Simulation summary

Calculations on Li$_2$O$_2$ (space group P4$_2$/mnm) (element: Li) with harmonic phonons in HSE06 (as a correction to r2SCAN's) yield a root-mean-square displacement of Li along one axis at 0 K by HSE06 of 0.0837 Å and a root-mean-square displacement of Li along one axis at 298 K by HSE06 of 0.122 Å.